amorphous multicomponent oxide with In, Ga and Zn cations in a mole ratio of 1:1:4, Ga atom (bonded to 4 O; 3.05 Å from the defect) at interstitial H (charge -1; as a hydroxyl; nearest metals Zn at 2.4 Å, Zn at 2.6 Å, Zn at 2.6 Å, Ga at 2.7 Å and In at 2.7 Å) | r2SCAN (remark: such values missed their lab check; a learned potential made the glass; the structure isn't a minimum in HSE06; it may ionize in a larger cell; metals trap two of the electrons, and in HSE06 such forms are almost never as stable as charge +1) | quadrupole coupling C_Q of ⁷¹Ga: -15.9 MHz | field-gradient asymmetry η: 0.69
wurtzite Al0.67Sc0.33N containing 2.08 at.% indium relative to total cations, stress-free, one quasi-random Al31Sc16InN48 cell, lowest unconstrained path found for polarization reversal in 48 formula units | r2SCAN+rVV10 | volume per cation site (at the transition state): 23.36 Å³ | c/a ratio (at the transition state): 1.502 | calculated band gap (at the transition state): 3.11 eV
reaction of adsorbed Mo(NH2)F with adsorbed H to produce adsorbed Mo(NH2) and HF on the Mo/N-terminated (001) surface of β-Mo2N | optB88-vdW//rev-vdW-DF2 (remark: this method puts whole depositions too far uphill) | reaction energy (each species adsorbed separately): 2.27 eV
regular In–O bond near the interface between amorphous InGaZnO4 and amorphous Al2O3 on top of it, 3.3 Å into the amorphous InGaZnO4 from interface 2, total charge 0, reaction: In-O + NH3 → In-NH2 + H-O | r2SCAN + transition-state theory with a kT/h prefactor (remark: one path at one site in one model; not checked against measurements) | log10 of the zero-point-corrected forward rate per second (at 125 °C): 1.3 | log10 of the zero-point-corrected forward rate per second (at 400 °C): 6.3 | log10 of the zero-point-corrected reverse rate per second (at 125 °C): 6.9 | log10 of the zero-point-corrected reverse rate per second (at 400 °C): 9.6